Simulation summary

When Al₄AgNi in P4/mmm is calculated with r2SCAN, the average DOS within approximately ±0.2 eV of the Fermi level is 0.349 states/eV per atom.
When Hf3C in Immm (on the lattice of Ti3C) is calculated with r2SCAN, the average DOS within approximately ±0.2 eV of the Fermi level is 0.807 states/eV per atom and the Fermi-surface average of vF is 3.254 10⁵ m/s.